Simulation summary

With RPBE, we obtain for diffusion of the interstitial N along the Σ9 (221)[1-10] symmetric tilt grain boundary in CsCl-type RuAl (remark: not checked against measurements) an E$_{seg}$ relative to the same defect in bulk RuAl (negative = bound) of -0.65 eV. Calculations on the removal of one surface atom as InBr2(g) on InP (110) surface, bare before adsorption, with 12.2 × 10¹⁴ Br atoms/cm² adsorbed (surface area of 1.47 nm² per cell) with HSE06//r²SCAN+rVV10 (remark: not checked against measurements; a rebuilt layer, which a real surface needn't reach; an upper bound) yield a ΔE$_{removal}$ at the most favorable site found, with any ligands drawn from the surface of 2.48 eV.